Hf3Ru4Ta in P4/mmm
functional: HSE
DOS within ~0.4 eV of EF: 0.421 states/eV per atom

Pd5Ti3 in P4/mmm, Nb dopant on a Ti site (NbTi) (next to 9 Pd and 5 Ti), 1 out of 12
functional: r²SCAN
DOS within ~0.4 eV of EF: 0.723 states/eV per atom

Au5Sn in R32, Zr substituting for Sn, 1 in 4
functional: r²SCAN
DOS within ~0.4 eV of EF: 0.319 states/eV per atom

Se8Sn2TaV in P2/m
functional: rVV10
DOS within ~0.4 eV of EF: 0.554 states/eV per atom
spin polarisation near the Fermi level: 28.70 %
largest local spin magnetic moment μ_spin: 0.956 μ_B

S2SnTe2Zr in P3m1, Fe dopant on a Sn site (FeSn) (next to 6 Te), 1 out of 8
functional: rVV10
DOS within ~0.4 eV of EF: 0.429 states/eV per atom
spin polarisation near the Fermi level: -6.54 %
net spin magnetic moment per cell: 1.242 μ_B
largest local spin magnetic moment μ_spin: 1.438 μ_B

TiZr2TaSe8 in P2/m
functional: vdW-DF2
DOS within ~0.4 eV of EF: 0.466 states/eV per atom

Ni2Si (dinickel silicide) in P-62m
functional: r2SCAN+rVV10
remark: doubtful: the average over energy may be far from the value at the Fermi level itself, and can even change the other way
DOS within ~0.4 eV of EF: 0.402 states/eV per atom

Cr3Si-type AlMo3
functional: r²SCAN
DOS within ~0.4 eV of EF: 0.426 states/eV per atom

CoPtGe2 in P21/m, Ru substituting for Co, 1 in 8
functional: HSE
DOS within ~0.4 eV of EF: 0.149 states/eV per atom

Al4C5Zr2 in R-3m, Pt dopant on an Al site (PtAl) (site 2 of 2), doped with 6.25% platinum
functional: HSE
DOS within ~0.4 eV of EF: 0.123 states/eV per atom

AlCoGa4 in I4/mcm, neutral Ga vacancy (VGa), simulation box of 24 atoms
functional: DFT-LDA
DOS within ~0.4 eV of EF: 0.395 states/eV per atom

GaMnPd2 in P4/mmm, neutral Ga vacancy (VGa), simulation box of 32 atoms
functional: r²SCAN
DOS within ~0.4 eV of EF: 0.343 states/eV per atom
spin polarisation near the Fermi level: -33.50 %
net spin magnetic moment per cell: 36.26 μ_B
largest local spin magnetic moment μ_spin: 4.156 μ_B

CaGa2In2 in I4/mmm
functional: DFT-LDA
DOS within ~0.4 eV of EF: 0.312 states/eV per atom

Al3Cu2Hf2NiSc in Amm2, neutral Cu vacancy (VCu), simulation box of 36 atoms
functional: DFT-LDA
DOS within ~0.4 eV of EF: 0.636 states/eV per atom

AsGa4NP2 in P3m1, neutral native Ga interstitial (Ga_i), simulation box of 32 atoms
functional: GGA-PBEsol
DOS within ~0.4 eV of EF: 0.106 states/eV per atom

KSr2Nb3O9 in P-3m1, Ba substituting for Sr, 1 in 4
functional: r²SCAN
DOS within ~0.4 eV of EF: 0.208 states/eV per atom

C4Hf3Nb in Cmmm, Si dopant on a C site (SiC) (next to 4 Hf and 2 Nb), 1 out of 16
functional: GGA-PBEsol
DOS within ~0.4 eV of EF: 0.250 states/eV per atom

ordered CaZn2Ge0.5Si1.5 in C222, In dopant on a Si site (InSi) (5-fold site), 1 out of 9
functional: vdW-DF2
DOS within ~0.4 eV of EF: 0.221 states/eV per atom

Ba2IrO4 in I4/mmm
functional: SOGGA
DOS within ~0.4 eV of EF: 0.494 states/eV per atom

TiCrAl6 in P4/mmm
functional: GGA-PBEsol
DOS within ~0.4 eV of EF: 0.490 states/eV per atom
spin polarisation near the Fermi level: 7.68 %
largest local spin magnetic moment μ_spin: 1.768 μ_B

InNbTa in I4mm
functional: mBEEF
DOS within ~0.4 eV of EF: 0.780 states/eV per atom

Au2CaCuIn3Y2 in Cm, Li dopant on an Au site (LiAu), 1 out of 6
functional: r²SCAN
DOS within ~0.4 eV of EF: 0.467 states/eV per atom

MgYZn in P31m
functional: HSE
DOS within ~0.4 eV of EF: 0.529 states/eV per atom

Mg5Rh4In in P4/mmm, neutral Mg interstitial, 40-atom cell
functional: GGA-PBEsol
DOS within ~0.4 eV of EF: 0.522 states/eV per atom